First-principles data

With PET-OMAD-S (machine-learned potential), we obtain for the (100) surface of PtAu3 (I4/mmm) (10.3 Å film) a surface energy of 1.44 J/m².